When the Hᵢ⁰ defect in Zr₆RhSb₂ [P31m] (27-atom supercell, elemental reference states) is calculated with r2SCAN meta-GGA, the defect formation energy is -0.6 eV.
We ran GAM on the V_Ga⁰ defect (site 2 of 3) in ordered In₀.₂₅Ga₀.₇₅As [P3m1] (32-atom supercell, elemental reference states) (remark: doubtful: it includes the strain energy of another functional's geometry) and found that its defect formation energy is 2.6 eV.